DFT results

crystal & symmetry & functional & remark & ΔE_mix vs. P1 GaSe2 and P1 GaS2 [meV per atom] \\
\hline
ordered GaSe0.75S1.25 & P1 & LDA & doubtful: it includes the strain energy of another functional's geometry & 2.116 \\